DFT results

r2SCAN meta-GGA run on BiSbSeTe₂, two-dimensional (2D) nanosheet (remark: doubtful) finished: CBM depth below vacuum = 4.8 eV
PBEsol+D3 run on triclinic C₁₄H₄Cl₆N₄ [P1̄, no. 2] finished: volume per atom = 13 A^3/atom
GGA-PBEsol run on trigonal VWSi₂C₄ [P3m1, no. 156] finished: mean density of states in a window of roughly ±0.2 eV centred on EF = 0.328 states/eV per atom
MS-B86bl run on HfV2CrN4 [Cmmm], on the lattice of TiV2CrN4 finished: mean density of states in a window of roughly ±0.2 eV centred on EF = 0.648 states/eV per atom, near-EF spin polarization = 51.94 %, max. atomic spin moment ms = 2.410 μB
MACE-MPA-0 (machine-learned potential) run on tetragonal Hf₅Fe₄Ge [P4/mmm, no. 123] (remark: doubtful: the cell is unstable against strain in DFT) finished: single-crystal elastic constant C44 = 13.08 GPa, Hill-averaged Poisson ratio = 0.393, polycrystalline longitudinal sound velocity = 3.602 km/s, polycrystalline transverse sound velocity = 1.514 km/s, θD from elastic constants = 201.8 K
MACE-MPA-0 (machine-learned potential) run on hexagonal CoMoAs₂ [P6₃/mmc, no. 194] finished: compression modulus = 180 GPa
r2SCAN+D3(BJ) run on rhombohedral SiP [R3̄m, no. 166] finished: compression modulus = 45 GPa
SCAN0 run on rhombohedral In₂S₃ [R3̄c, no. 167] finished: calculated band gap = 2.4 eV; vs measured: In2S3 (β, I41/amd): band gap 2.0 eV
PBEsol+DMFT run on MnCdNi2 [I4/mmm], on the lattice of MnCdAl2 finished: maximum long-time d-shell magnetic moment in the paramagnetic phase = 3.723 μB, maximum short-time (τ = 0) d-shell moment = 3.819 μB
optB88-vdW run on Sn6H16O4P2 [P-1], +1.5% biaxial strain in the (100) plane, other dimensions held finished: directionally averaged hole effective mass (harmonic mean) = 1.450 mₑ
GGA-PBEsol run on tetragonal ScTiAg₄ [P4/mmm, no. 123] finished: net magnetic moment μ = 0.1 μ_B/atom
HSE06 hybrid DFT run on Li6UO6 [R-3m], +3% biaxial strain in the (0001) plane, other dimensions held finished: calculated minimum direct energy gap = 4.039 eV
rVV10 run on monoclinic CCl₃F₃Si [C2/m, no. 12] finished: effective mass of electrons = 1.98 mₑ
GGA-PBEsol run on hexagonal Ti₄Ni₃ [P6/mmm, no. 191] (remark: without LO-TO splitting) finished: highest-frequency Γ mode without LO–TO splitting = 371 cm-1
r2SCAN meta-GGA run on trigonal CsMnFeCl₆ [P312, no. 149] (remark: not the ground state; doubtful: it includes the strain energy of another functional's geometry) finished: enthalpy of formation = -1.5 eV/atom
MACE-MPA-0 (machine-learned potential) run on B4NAsSb2 [Amm2] finished: enthalpy of formation = 0.4 eV/atom
GGA-PBEsol run on monoclinic Zn₂Ge₂PAs₃ [C2, no. 5] finished: directionally averaged hole effective mass (harmonic mean) = 0.078 mₑ
r2SCAN meta-GGA run on rhombohedral CdIn₂SiO₆ [R3, no. 146] finished: effective mass of electrons = 0.23 mₑ
PET-OMAD-S (machine-learned potential) run on orthorhombic Ca₂Ir₂In [Immm, no. 71] (remark: without LO-TO splitting) finished: highest-frequency Γ mode without LO–TO splitting = 213 cm-1
r2SCAN meta-GGA run on tetragonal PdAuGa₂ [P4/mmm, no. 123] (remark: doubtful: the k-mesh, or the interpolation on it, may be too coarse) finished: unit-cell edge length a = 3.158 Å, unit-cell edge length c = 6.290 Å
SevenNet-l3i5 (machine-learned potential) run on trigonal La₂Y₃LuO₉ [P3m1, no. 156] finished: compression modulus = 129 GPa
HSE06 hybrid DFT run on orthorhombic FeC₄O₄ [Ibam, no. 72], -2% axial strain in the [100] direction finished: calculated band gap = 3.0 eV
TM run on tetragonal Fe₂InSi [P4/mmm, no. 123], collinear AFM, moments changing sign from one (110) plane to the next finished: net magnetic moment μ = 0.0 μ_B/atom
SOGGA run on cubic HfAg₄Zn [F4̄3m, no. 216] finished: enthalpy of formation = 0.1 eV/atom
rVV10 run on orthorhombic ErSeI [Pmmn, no. 59], +1% isotropic strain within the (001) plane (remark: not the ground state) finished: distance from iodine to the furthest atom in its first coordination sphere = 3.058 Å, (001) out-of-plane strain = -1.316 %
DFT-LDA run on TcPdO4 [P21/c], -1.5% biaxial strain in the (001) plane finished: mean density of states in a window of roughly ±0.4 eV centred on EF = 0.522 states/eV per atom
optB88-vdW run on TlNiGaF6 [P312] finished: max. atomic spin moment ms = 1.682 μB
r2SCAN meta-GGA run on trigonal Co₃Pt₄Cu₅ [P3m1, no. 156], +1.5% axial strain in the [112̄0] direction finished: mean density of states in a window of roughly ±0.4 eV centred on EF = 0.659 states/eV per atom, near-EF spin polarization = -30.87 %, max. atomic spin moment ms = 2.103 μB, total energy per atom referenced to zero strain = 2.410 meV/atom, axial stress under uniaxial loading (tensile positive) = 3.658 GPa
HSE06 hybrid DFT run on 36H-SiC, +1.5% axial strain in the [0001] direction finished: effective mass of electrons = 0.51 mₑ; vs measured: unstrained SiC (alpha, wurtzite, P63mc): electron mass 0.6 m_e (300 K)
r2SCAN meta-GGA run on hexagonal SrCaPt₆Al₄ [P6/mmm, no. 191], in the SrCaPt₆Ga₄ lattice finished: average distance from each atom to its closest neighbor = 2.669 Å, ⟨d⟩ from the Al site to its 6 NNs = 2.557 Å
r2SCAN meta-GGA run on Na2PbBr4 [C2/m] finished: directionally averaged hole effective mass (harmonic mean) = 0.759 mₑ
r2SCAN+SOC run on orthorhombic Ti₃SiB [Cmcm, no. 63] finished: volume per atom = 14 A^3/atom